We ran DFT (PBEsol) on the band of the symmetric C-H stretch of CH2 bonded to two C (one mode per cell) at the reacting site before the step O-Ru(EtCp)* + N2H4 → O-Ru(NHNH2)* + EtCpH (earlier: Ru(EtCp)(dmpd) binds at O-H and loses dmpd as Hdmpd; dmpd = 2,4-dimethylpentadienyl) on α-cristobalite SiO2(101) surface with 4.9 single silanol groups per nm² (1.6 nm² surface cell) (remark: another conformer than in r2SCAN+rVV10) and found that its average length of the bonds undergoing the stretching vibration is 1.109 angstrom.